beta-silicon nitride (space group #176), point defect As_{i}, charge state +2, 1 unpaired electron, free-carrier scattering neglected, defect concentration 1×10²⁰ cm⁻³, directionally averaged
functional: PBEsol (partly with r²SCAN force constants) + T-matrix and Boltzmann transport
remark: the same calculation in r2SCAN missed its lab check on dopants that give free carriers; the defect's scattering is probably a little low; leaves out scattering by the defect's spin or reorientation; this method makes the pure crystal's conductivity far too high; rough, as an atom is too loosely held to be harmonic
thermal resistivity increment ΔW (300 K): 4.0 m K/kW